Calculated properties

gallium zinc oxide (amorphous, 1 Ga per 2 Zn), O atom (bonded to 1 Ga and 3 Zn; 3.03 Å from the defect) at interstitial H (charge +1; as a hydroxyl; nearest metals Ga at 2.4 Å, Zn at 2.4 Å, Zn at 2.5 Å, Zn at 2.9 Å and Zn at 3.0 Å) by LAK on r2SCAN geometries (remark: such values missed their lab check; a learned potential made the glass; includes a lasting rearrangement of the glass; the sign means little, as η is near 1) => quadrupole coupling C_Q of ¹⁷O -2.37 MHz
indium zinc oxide (amorphous, 1 In per 2 Zn), Zn atom (bonded to 5 O; to 4 O without the defect; 3.86 Å from the defect) at an O vacancy (charge 0; the missing O was bonded to 2 In and 2 Zn; nearest metals Zn at 1.5 Å, Zn at 1.6 Å, In at 2.3 Å, In at 2.6 Å and Zn at 2.9 Å) by HSE06 on r2SCAN geometries (remark: such values missed their lab check; a learned potential made the glass) => quadrupole coupling C_Q of ⁶⁷Zn -12.6 MHz
a single Sn adatom at an A step (with a square microfacet) of Ti(0001) by RPBE (remark: the same calculation in r2SCAN+rVV10 missed its lab check on metal adatoms) => adsorption energy at the step's foot, from the free atom (negative if bound) -4.269 eV
reaction AlH(N(CH3)2)* → AlH* + N(CH3)2* on Al/Cu-terminated θ-CuAl2(101) by harmonic transition-state theory on RPBE//rev-vdW-DF2 => log10 of the forward rate constant in s⁻¹ (200 °C) 2.7, log10 of the forward rate constant in s⁻¹ (300 °C) 4.5, log10 of the forward rate constant in s⁻¹ (400 °C) 5.8, log10 of the backward rate constant in s⁻¹ (300 °C, per site at unit coverages) 4.9
decomposition of surface-bound HCOOH to surface-bound CHOH and O on Ir(111) with 2.9 coadsorbed PF₃ per nm², 1.03 nm² cell by harmonic transition-state theory on r2SCAN+rVV10//rev-vdW-DF2 (remark: the same calculation in rev-vdW-DF2 missed its lab check on clean surfaces' barriers; any barrier to entering the layer is left out) => log10 of the reaction probability per collision from the gas (300 °C, if the layer doesn't block it) -5.1
W diffusion along the (21-31) twin boundary in hcp Ru by RPBE (remark: the same calculation in r2SCAN missed its lab check) => activation energy including any defect formation (along [-12-1-3]) 2.98 eV, activation energy including any defect formation (in the plane, perpendicular to [-12-1-3]) 3.06 eV, activation energy in the easiest direction minus the bulk's -1.92 eV, activation energy in the easiest direction minus the bulk's, plus the segregation energy -2.13 eV
the gas-phase dissociative electron attachment e⁻ + TaCl3(OiPr)2 → TaCl2(OiPr)2 + Cl⁻ by r2SCAN-D4//ωB97X-D3(BJ) (remark: not checked against measurements) => thermochemical threshold energy at 0 K 0.75 eV
cubic carbon (C) [Fd3̄m], Sb at a substitutional site, charge 0, spin 1/2, about C3v symmetry, nucleus: C with 4 C at 1.54 to 1.55 Å, 6.13 Å from the atom with the most spin by r2SCAN on HSE06 geometries (remark: the cell is far too small for this state) => net spin on the atom (in its Voronoi cell) 0.007 electrons